DFT results

At the r2SCAN+U+rVV10 shifted to the HSE06 gap level, CrN$_{6}$H$_{18}$I$_{7}$ (#12) shows a refractive index extrapolated to infinite wavelength of 2.23, an ion-clamped dielectric constant of 4.99, an optical constant n at 589 nm of 2.61, a long-wavelength birefringence of 0.940, an optical birefringence at 589 nm of 1.588 and an absorption threshold for vertical transitions at α = 1 μm⁻¹ of 2.50 eV.
At the r2SCAN shifted to the HSE06 gap level, Zn(IO$_{3}$)$_{2}$ (#4) shows an index of refraction along b at a wavelength of 589 nm of 1.91, a refractive index at 589 nm for light polarized at 18° to a of 2.11 and a refractive index at 589 nm at 18° to the c axis of 2.12.
At the r2SCAN level, Ni$_{2}$RhPdGe$_{2}$ (#99) shows an atomic volume of 13.2 Å³ per atom.
According to r2SCAN, HfCoP (P21/m) has a computed E$_{gap}$ of 0.00 eV.
At the r2SCAN+rVV10 level, BiThNSe$_{2}$ (#129) shows a 6s orbital population per Bi atom (occupied states) of 1.9, a normalized first moment of the occupied Bi 6s projected density of states about the VBM of -10.83 eV, a 6p orbital population per Bi atom (occupied states) of 2.0, a normalized first moment of the occupied Bi 6p projected density of states about the VBM of -3.62 eV, a 6d orbital population per Th atom (occupied states) of 1.9 and a normalized first moment of the occupied Th 6d projected density of states about the VBM of -2.75 eV.
At the r2SCAN+rVV10 level, SrAuVTe$_{3}$ (#11) shows a density of states at the Fermi level of 0.58 per eV per atom.
According to r2SCAN, PaMn$_{2}$Si$_{2}$C (#123) has a ρλ figure of merit along the worst transport axis of 23.4 ×10⁻¹⁶ Ω m².
At the r2SCAN level, BaZn$_{2}$Ga$_{2}$ (#139) shows an Im ε$_{inter}$ at ħω = 3 eV of 14 and an Im ε$_{inter}$ at ħω = 5 eV of 5.3.
According to r2SCAN+rVV10, C2H7AgN6O (P2_1/c, monoclinic) has a zz component of the Ag electric-field-gradient tensor in its principal axis system of -20.7 ×10²¹ V/m², a η of the EFG at Ag of 0.60, a zz component of the O electric-field-gradient tensor in its principal axis system of -13.4 ×10²¹ V/m², a η of the EFG at O of 0.85, an O NQCC (absolute value) of 8.28 MHz and a highest pure quadrupole resonance frequency of oxygen of 2.24 MHz.
According to r2SCAN, ScFeRh4Al2 (P4/mmm) has a zz component of the Sc electric-field-gradient tensor in its principal axis system of 0.26 ×10²¹ V/m², a η of the EFG at Sc of 0.00, a Sc NQCC (absolute value) of 1.41 MHz, a highest pure quadrupole resonance frequency of scandium of 0.301 MHz, a zz component of the Fe electric-field-gradient tensor in its principal axis system of 2.72 ×10²¹ V/m² and a η of the EFG at Fe of 0.00.
According to r2SCAN, Mg$_{3}$RhIn$_{3}$ (#12) has a heat of formation of -0.26 eV per atom.
According to r2SCAN+U, KNaFeO$_{3}$ (#15) has an atomic volume of 13.5 Å³ per atom.